Calculated properties

1. SrZn₂InGa in I4mm, No. 107: GGA-PBEsol ΔEf -0.32 eV per atom
2. MgZn₂Cl₆ in C2/m, No. 12: PET-MAD-S 1.6+D3(BJ) (machine-learned potential) ΔEf -1.68 eV per atom
3. ErPtBi in F4̄3m, No. 216: SOGGA11 ΔEf -1.10 eV per atom
4. Ga₂SnSi₃O₁₁ in P1, No. 1: r2SCAN+D3(BJ) ΔEf -2.42 eV per atom